Computed values

Task: estimate the HISS result for an O vacancy with added H near the interface of SiO2 on 4H-SiC(11-20) (0.6 Å into the a-SiO2 from interface 1) (remark: one site in one model; a metastable level in HSE06; the passivant doesn't stay bonded at the defect; the same calculation in HSE06 missed its lab check).
Answer: thermodynamic charge-state transition energy (+1/0) measured from the valence band top of 4H-SiC 1.98 eV and thermodynamic charge-state transition energy (0/-1) measured from the valence band top of 4H-SiC 2.10 eV